Simulation summary

| compound | space group | system | theory | remark | result |
|---|---|---|---|---|---|
| Cu2Mo2O7 | P-1 | - | PBEsol | - | K0 61 GPa |
| InSbO4 | Cmmm | with the lattice vectors of BiSbO4 | PBEsol | - | G_VRH 55.11 GPa; E_VRH 130.1 GPa; VRH Poisson's ratio 0.180; isotropic aggregate VP 4.929 km s⁻¹; transverse elastic wave velocity in the polycrystal 3.078 km s⁻¹; θD from elastic constants 415.9 K |
| Cd5HgS3TeSe2 | Cm | - | SevenNet-0 (machine-learned potential) | - | volume per atom 29 Å³/atom |
| FePd4Ni4 | C2/m | under biaxial strain of +2% in the (100) plane, other dimensions fixed | HSE06 | doubtful: the cells may be in different spin or electronic states, so their differences needn't come from the stated change | DOS within ~0.2 eV of EF 0.282 states/eV per atom; spin polarization near the Fermi level -43.27 %; largest local spin magnetic moment μ_spin 3.617 Bohr magnetons |